## In₄As₃P [Pmm2, No. 25], H interstitial
a hydrogen-like model (on r2SCAN+rVV10's band mass) results
remark: a hydrogen-like estimate
distance of the deepest charge transition level from the closer band edge: 0.00 eV
donor ionization energy ΔE_D from the conduction band edge: 0.00 eV

## Sr4Bi2O [I4mm], Se on Bi's site
a hydrogen-like model (on r2SCAN+rVV10's band mass) results
remark: a hydrogen-like estimate
distance of the deepest charge transition level from the closer band edge: 0.01 eV
depth of the Se donor level below the CBM: 0.01 eV

## bixbyite In₂O₃ [Ia3̄, No. 206], Ge interstitial
r2SCAN, against HSE06's band edges results
distance of the deepest charge transition level from the closer band edge: 0.95 eV

## Sc2GeTe4 [C2/m], Be on Sc's site
a hydrogen-like model (on r2SCAN+rVV10's band mass) results
remark: a hydrogen-like estimate
distance of the deepest charge transition level from the closer band edge: 0.00 eV
beryllium acceptor ionization energy: 0.00 eV

## C₄N₅S₃ [P2₁/c, No. 14], H interstitial
r2SCAN+rVV10, against HSE06's band edges results
distance of the deepest charge transition level from the closer band edge: 0.13 eV
donor ionization energy ΔE_D from the conduction band edge: 0.13 eV
E_f(H_i⁺, E_F = E_VBM): -0.06 eV

## Sn₃GeO₈ [Immm, No. 71], Se interstitial
r2SCAN, against HSE06's band edges results
distance of the deepest charge transition level from the closer band edge: 1.13 eV

## InAs, Fe interstitial
r2SCAN+rVV10, against HSE06's band edges results
distance of the deepest charge transition level from the closer band edge: 0.02 eV

## Bi₂O₂S [Pnnm, No. 58], substitutional Zr impurity at the Bi site
r2SCAN, against HSE06's band edges results
distance of the deepest charge transition level from the closer band edge: 0.37 eV

## N₂SeS₂O₂ [C2/c, No. 15], substitutional C impurity at the N site
r2SCAN+rVV10, against HSE06's band edges results
distance of the deepest charge transition level from the closer band edge: 1.01 eV
acceptor transition level of the dopant relative to the valence-band maximum: 1.01 eV

## GeSe₂ [Fdd2, No. 43], substitutional In impurity at the Ge site
r2SCAN+rVV10, against HSE06's band edges results
distance of the deepest charge transition level from the closer band edge: 0.69 eV
indium acceptor ionization energy: 0.69 eV

## Cd4Te3Se [P-43m], N on Te's site
a hydrogen-like model (on r2SCAN+rVV10's band mass) results
remark: a hydrogen-like estimate
distance of the deepest charge transition level from the closer band edge: 0.08 eV
nitrogen acceptor ionization energy: 0.08 eV

## In₂SbAs [P4̄m2, No. 115], H interstitial
a hydrogen-like model (on r2SCAN+rVV10's band mass) results
remark: a hydrogen-like estimate
distance of the deepest charge transition level from the closer band edge: 0.00 eV
donor ionization energy ΔE_D from the conduction band edge: 0.00 eV

## SnBeAsP [Cc, No. 9], substitutional Si impurity at the P site
r2SCAN, against HSE06's band edges results
distance of the deepest charge transition level from the closer band edge: 0.21 eV
acceptor energy level E_A measured from the top of the valence band: 0.21 eV
classical carrier capture barrier ΔE_b: 1.39 eV
peak position of the acceptor luminescence band: 1.00 eV

## C₆H₄B₂O₄ [Pbca, No. 61], substitutional N impurity at the O site
r2SCAN+rVV10, against HSE06's band edges results
distance of the deepest charge transition level from the closer band edge: 1.66 eV
acceptor energy level E_A measured from the top of the valence band: 1.66 eV
classical carrier capture barrier ΔE_b: 2.53 eV
peak position of the acceptor luminescence band: 2.51 eV

## AgHgPO4 [Fdd2], N on O's site
r2SCAN, against HSE06's band edges results
distance of the deepest charge transition level from the closer band edge: 0.69 eV
acceptor transition level of the dopant relative to the valence-band maximum: 1.18 eV

## Ti₃Zn₂O₈ [P6₃mc, No. 186], Ga interstitial
r2SCAN, against HSE06's band edges results
distance of the deepest charge transition level from the closer band edge: 0.65 eV

## β-InSe, H interstitial
r2SCAN+rVV10, against HSE06's band edges results
distance of the deepest charge transition level from the closer band edge: 0.42 eV
donor ionization energy ΔE_D from the conduction band edge: 0.42 eV
acceptor energy level E_A measured from the top of the valence band: 0.78 eV
E_f(H_i⁺, E_F = E_VBM): 1.10 eV